With ωB97X-D3(BJ), we obtain for gaseous Ga(NH2)3⁺ (doublet, cation of: triamidogallium) a Ga Hirshfeld charge of 0.71 e, a min. Hirshfeld charge, single NH2 ligand of -0.05 e, a max. Hirshfeld charge per NH2 ligand of 0.39 e, a net Hirshfeld spin population at the Ga site of 0.02, a minimum Hirshfeld-partitioned net spin population of an NH₂ ligand of 0.03 and a maximum integrated Hirshfeld spin density on one amido group of 0.92.
Calculations on the reaction Mo((CH3)3CN)2(N(CH3)2)2(g) + 8 SiHCl3(g) → MoSi2(s) + 6 SiCl4(g) + 2 CH3C(CH2)CH3(g) + 2 CH3NCH2(g) + 6 H2(g) + N2(g) with r2SCAN+rVV10//rev-vdW-DF2 (remark: this method missed its lab check, putting depositions too far uphill) yield a reaction energy without zero-point or thermal corrections of 2.89 eV, a Gibbs reaction energy at 200 °C, all gases at 1 bar each of -2.63 eV, a Gibbs reaction energy at 300 °C, all gases at 1 bar each of -3.59 eV and a Gibbs reaction energy at 400 °C, all gases at 1 bar each of -4.56 eV.